DFT results

When AlTi2O5 [Cmc21, No. 36] is calculated with r²SCANh, the calculated least direct gap is 1.13 eV, the density is 3.89 g/cm³ and the energy above competing phases is 28 meV/atom. We ran r²SCAN+U on Ba2GdMoO6 [C2/m, No. 12] and found that its magnetic moment is 0.00 μB/atom. When Hf3Rh [I-42m, No. 121] is calculated with r2SCAN, the density is 13.28 g/cm³, the energy above competing phases is 37 meV/atom, the cohesive energy is 6.58 eV/atom and the states at Fermi level is 1.10 per eV per atom. When FeVMoO7 [P-1, No. 2] is calculated with Boltzmann equation in r²SCAN+U (remark: without scattering by spins), the ratio of the best direction's lattice thermal conductivity to the worst's at 300 K by the Boltzmann equation in r2SCAN+U is 1.72, the lattice thermal conductivity in its worst direction at 300 K by the Boltzmann equation in r2SCAN+U is 1.16 W/(m K), the mean lattice thermal conductivity at 300 K by the Boltzmann equation in r2SCAN+U is 1.52 W/(m K) and the mean lattice thermal conductivity in r2SCAN+U at 300 K in grains of 50 nm is 1.4 W/(m K). When Ca3Bi2Te6 [R-3m, No. 166] is calculated with r²SCAN+rVV10, the free path beyond which half of the heat is carried at 300 K by the Boltzmann equation in r2SCAN is 26.7 nm, the mean lattice thermal conductivity with one isotope of each element at 300 K by the Boltzmann equation in r2SCAN is 1.97 W/(m K) and the share of the heat-carrying phonons' scattering that is by four-phonon collisions at 300 K by the Boltzmann equation in r2SCAN is 9.7 %. When LiCa4In3 [R-3m, No. 166] is calculated with r2SCAN, the density is 3.71 g/cm³, the energy above competing phases is 6 meV/atom, the cohesive energy is 2.62 eV/atom and the states at Fermi level is 0.41 per eV per atom. We ran r2SCAN on Fe13Zn3 [Amm2, No. 38] and found that its formation energy is 0.02 eV/atom. We ran PBEsol on Ga4TiO8 [C2/m] (temperature: 300, grain: 20) and found that its lattice thermal conductivity in its best direction at 300 K by the Boltzmann equation in PBEsol is 15.73 W/(m K), its mean lattice thermal conductivity with one isotope of each element at 300 K by the Boltzmann equation in PBEsol is 8.89 W/(m K), its share of the heat-carrying phonons' scattering that is by four-phonon collisions at 300 K by the Boltzmann equation in PBEsol is 12.8 %, its free path beyond which half of the heat is carried at 300 K by the Boltzmann equation in PBEsol is 28.2 nm, its lattice thermal conductivity along a at 300 K by the Boltzmann equation in PBEsol is 4.33 W/(m K) and its lattice thermal conductivity along b at 300 K by the Boltzmann equation in PBEsol is 15.73 W/(m K).